DFT results

tetragonal zinc tetracyanonickelate (ZnNi(CN)$_4$) [P4$_2$/mcm, #132]; r2SCAN meta-GGA; net magnetization 0.00 μB/atom
monoclinic Cs$_2$Hf$_2$O$_5$ [C2/m, #12]; r2SCAN meta-GGA; mass density 6.38 g/cc; energy relative to competing phases 39 meV atom⁻¹; cohesive energy (E$_{coh}$) 6.17 eV per atom
orthorhombic CaGaB$_3$O$_7$ [Cmme, #67]; HSE06 with spin-orbit coupling where it matters, over all directions; average electron effective mass 0.61 m₀
trigonal Bi$_2$W$_4$SeS$_7$Cl$_6$ [P3, #143]; r2SCAN meta-GGA; net magnetization 0.00 μB/atom
Sc8Zr7N6 [R-3m], (0001) surface; r2SCAN meta-GGA; surface energy σ 1.66 J m⁻²
triclinic LaPtThN$_3$ [P$\bar{1}$, #2]; r2SCAN meta-GGA; volume 15.5 Å³/atom
Yb4Ir7As6 [Im-3m]; r2SCAN meta-GGA; modulus of elasticity in shear 70 GPa; Young's modulus 183 GPa
rhombohedral CuMnSe$_2$ [R3m, #160]; r2SCAN meta-GGA; volume 19.9 Å³/atom
cubic Co$_{17}$Ni$_{12}$ [I$\bar{4}$3m, #217], (110) slab; r2SCAN meta-GGA; work function 4.65 eV
Na2BiSbSe4 [P2/m]; HSE06 hybrid DFT; calculated E$_g$ 1.33 eV
rhombohedral Mg$_3$SnMo$_6$O$_{16}$ [R$\bar{3}$m, #166]; r2SCAN meta-GGA; modulus of elasticity in shear 62 GPa; Young's modulus 161 GPa
rhombohedral Sc$_4$O$_4$N [R$\bar{3}$m, #166]; r2SCAN meta-GGA; E$_f$ -3.27 eV per atom
Ba3Sn2O7 [I4/mmm]; r2SCAN meta-GGA; modulus of elasticity in shear 69 GPa; Young's modulus 174 GPa
GeNbSe [C2/m], (001) surface; r²SCAN+rVV10; work function 5.04 eV
Er6PtCl10 [P-1]; HSE06 hybrid DFT (remark: 4f levels left out); calculated smallest direct gap 1.36 eV; calculated band gap with SOC 1.15 eV
monoclinic La$_2$CdAsP$_3$ [P2$_1$, #4]; G0W0 with spin-orbit coupling; calculated E$_g$ 0.40 eV
Zr6Ga3Si [Amm2]; r2SCAN meta-GGA; bulk modulus B 120 GPa
trigonal CuTcO$_4$ [P3$_1$21, #152]; r2SCAN meta-GGA; modulus of elasticity in shear 5 GPa; Young's modulus 13 GPa
tetragonal Mg$_3$Se$_2$S [I$\bar{4}$m2, #119]; DD-r²SCANH with spin-orbit coupling; bandgap difference (lowest direct − fundamental, DD-r2SCANH) 0.00 eV
trigonal Co$_2$Ga$_4$O$_9$ [P$\bar{3}$c1, #165]; r²SCAN+U; E$_f$ -1.81 eV per atom
tetragonal LaCd$_{11}$ [I4$_1$/amd, #141]; r2SCAN meta-GGA; mass density 8.43 g/cc; energy relative to competing phases 34 meV atom⁻¹; cohesive energy (E$_{coh}$) 1.49 eV per atom; N(E$_F$) 0.32 per eV per atom
rhombohedral Ge$_2$TeBr$_2$ [R$\bar{3}$m, #166], (01$\bar{1}$8) slab; r²SCAN+rVV10; surface energy σ 0.19 J m⁻²
monoclinic Nb$_{10}$ZnAl$_4$ [P2/m, #10], (100) slab; r2SCAN meta-GGA; surface energy σ 2.38 J m⁻²
rhombohedral Sn$_5$Se$_8$ [R$\bar{3}$m, #166]; r²SCAN+rVV10; E$_f$ -0.41 eV per atom
monoclinic Ga$_2$Te$_2$S [Cc, #9], (010) slab; r²SCAN+rVV10; surface energy σ 0.44 J m⁻²
VSbO5 [P21/m]; HSE06 hybrid DFT; calculated smallest direct gap 4.15 eV; calculated band gap with SOC 3.74 eV
orthorhombic RaNi$_2$P$_4$ [Immm, #71], (112) slab, spin polarisation off; r2SCAN meta-GGA; surface energy σ 0.82 J m⁻²
MgSc7In23TcS48 [R3], (0001) facet; r2SCAN meta-GGA; surface energy σ 0.26 J m⁻²
orthorhombic MnCo [Cmmm, #65]; r2SCAN meta-GGA; volume 12.2 Å³/atom
Pb2Ti3O8 [C2/m]; r²SCAN+rVV10; calculated E$_g$ 1.89 eV
cubic Mg$_7$Co$_2$O$_9$ [Fm$\bar{3}$m, #225], ion: O, by: vacancy, directions: 1; HSE06 (on a learned potential's structures, which DFT didn't relax again where its forces were small, with any size correction from that potential's own relaxations, and in HSE06's lattice) (remark: here with no correction for the supercell's size); O vacancy migration barrier along the lowest-energy path (HSE06) 2.94 eV
Ba4Nb12O19 [Pmmm]; r2SCAN meta-GGA; calculated E$_g$ 0.00 eV